First-principles data

Calculations on the (100) surface plane of La2Ni2Ga intermetallic (P4/mbm, tetragonal) (10.8-Å-thick slab) with PET-OMat-S (machine-learned potential) yield a surface energy of 0.9 J/m2.

With DFT (PBEsol), we obtain for TiAg3 intermetallic (Fm-3m, cubic) a volume of 16 Å³/atom.

Calculations on a P atom occupying a N lattice site (next to 3 Al and 3 Sc) in scandium indium aluminum nitride (Sc2In2Al3N7) (R-3m, rhombohedral) (14.3% P doping) with EV93 yield a calculated gap between filled and empty levels of 0.000 eV.

Calculations on Y2RuCo intermetallic (Fm-3m, cubic) with WC yield a density of states within about 0.2 eV of the Fermi level of 0.568 states/eV per atom and a mean Fermi velocity of 5.384 10⁵ m/s.

With HSE06 hybrid DFT, we obtain for a Nb atom occupying a Cr lattice site in CrIr3 intermetallic (Pm-3m, cubic) (sublattice concentration 1/8) (remark: doubtful) a net spin moment of the cell of 11.13 μB.

With PET-MAD-S 1.6+D3(BJ) (machine-learned potential), we obtain for Y2CBr2 (C2/m) a volume of 24 Å³/atom.

Calculations on S substituting for As (site 1 of 2) in B4PAs2Sb (Cm) (1 in 12) with vdW-DF3-opt2 yield a substitution energy of 1.1 eV.

With HSE06 hybrid DFT, we obtain for Cr2NbTaHf2N6 (C2, monoclinic) a density of states within about 0.4 eV of the Fermi level of 0.193 states/eV per atom, a spin polarisation near the Fermi level of 38.15 % and a largest spin moment on one atom of 3.131 μB.